Computed values

We ran PBE+D3(BJ) on a two-dimensional crystal of HfSTe (two layers, parallel, Te over Hf) (remark: doubtful) and found that its work function is 4.84 eV.
When a two-dimensional crystal of MoSTe (two layers, turned 180°, S over Te) is calculated with DFT-LDA (remark: doubtful), the work function is 3.55 eV.
When a two-dimensional crystal of C (two layers, parallel, C over C) is calculated with rev-vdW-DF2 (remark: doubtful), the work function is 4.42 eV.
When a two-dimensional crystal of InPN2 is calculated with PBE+D3 (remark: doubtful), the work function is 4.17 eV.